Computed values

Formula, Symmetry, System, Theory, Remark, Result
Ag4Sn, R-3m, -, MACE-MPA-0 (machine-learned potential), -, formation energy 0.06 eV per atom
Ag2BiSbO4, C2, -, MACE-MPA-0+D3(BJ) (machine-learned potential), doubtful: it relaxed to a cell whose proportions differ from the given one's by over 8%, lowest optical phonon at the zone centre (negative if imaginary) 19.60 cm⁻¹
F6HoKRb2, I4/m, -, SevenNet-l3i5 (machine-learned potential), -, volume 20.6 Å³ per atom
Ag4Pd2Ti, C2/m, +0.5% uniaxial strain along [010], PBEsol, -, "density of states within about 0.2 eV of the Fermi level 0.485 states/eV per atom; energy relative to the unstrained cell 0.053 meV/atom; uniaxial stress, positive in tension 0.241 GPa"
MgN2Ti, P3m1, -, r2SCAN, doubtful, electron effective mass 1.39 electron masses
Cd2Zn5Se7, R3m, -, optB88-vdW, doubtful: it includes the strain energy of another functional's geometry, formation energy -0.65 eV per atom
Al3S4, C2/m, -, PET-OMat-S (machine-learned potential), -, bulk modulus 63 GPa
BiHfO6Sr2, R3, -, SevenNet-l3i5 (machine-learned potential), -, bulk modulus 123 GPa
AsCuZn, P6_3mc, -, SevenNet-0 (machine-learned potential), -, shear modulus (Hill average) 21.05 GPa; Young's modulus (Hill average) 57.13 GPa; elastic constant C11 129.7 GPa; elastic constant C12 81.65 GPa; elastic constant C13 36.33 GPa; elastic constant C33 76.43 GPa
Al4TaZr, F-43m, -, vdW-DF2, -, formation energy -0.35 eV per atom
IKNiO6, P312, +1.2% uniaxial strain along [0001], LDA, -, electron effective mass 2.97 electron masses
NaAg3VTe4, P-43m, -, r2SCAN, -, density 5.300 g/cm³; mean distance to the nearest neighbour 2.725 Å; lattice constant a 6.577 Å; mean distance from the V site to its 4 nearest neighbours 2.622 Å
At2Cl2Cs2Sn, I4/mmm, at 0.5 GPa, HSE06, -, lattice constant a 5.619 Å; lattice constant c 19.28 Å; density 4.777 g/cm³; mean distance to the nearest neighbour 3.196 Å; shortest distance from Cs to its first shell of neighbours 3.736 Å; longest distance from Cs to its first shell of neighbours 4.048 Å
Ga4P2AsSb, P3m1, -1.5% biaxial strain in the (0001) plane, SevenNet-l3i5 (machine-learned potential), -, volume 23.0 Å³ per atom
NiPd2RuSi4, Pm, -, HSE06, doubtful: it includes the strain energy of another functional's geometry, formation energy -0.65 eV per atom
pyrochlore O7V2Y2, -, "+2.25% biaxial strain in the (111) plane, other dimensions held", r2SCAN, -, "density of states within about 0.4 eV of the Fermi level 0.228 states/eV per atom; spin polarisation near the Fermi level 99.97 %; largest spin moment on one atom 1.042 μB; energy relative to the unstrained cell -11.43 meV/atom; mean in-plane stress, positive in tension 9.294 GPa"
Co3Fe3Mn, Fmm2, -, MACE-MPA-0 (machine-learned potential), -, shear modulus (Hill average) 71.51 GPa; Young's modulus (Hill average) 187.4 GPa; Poisson's ratio (Hill average) 0.310; longitudinal speed of sound in a polycrystal 5.622 km/s; transverse speed of sound in a polycrystal 2.950 km/s; elastic Debye temperature 434.8 K
Cu2Fe3Ni3, Cmmm, -, HSE06, -, volume 11.9 Å³ per atom
Cr5W4, P-3m1, -, MS-PBEl, -, density of states within about 0.2 eV of the Fermi level 0.608 states/eV per atom
AuZn5, F-43m, -, AM05, -, volume 14.5 Å³ per atom
HgInSbSe, R3m, -, WC, -, lowest optical phonon at the zone centre (negative if imaginary) 22.16 cm⁻¹
Pr2Zr2O5S2, I4/mmm, at 5 GPa, PBEsol, -, magnetic moment 0.36 μB per atom
C6H8B2O4, P-1, "+2.4% biaxial strain in the (010) plane, other dimensions held", N12-SX, -, calculated smallest direct gap 4.485 eV
Ag3CuS2, I41/a, -1.6% biaxial strain in the (001) plane, PBEsol, -, onset of strong absorption (10 per μm) 1.637 eV; reflectance at 589 nm 41.73 %; refractive index at 589 nm 4.081; refractive index at 193 nm 1.736; extinction coefficient at 193 nm 1.727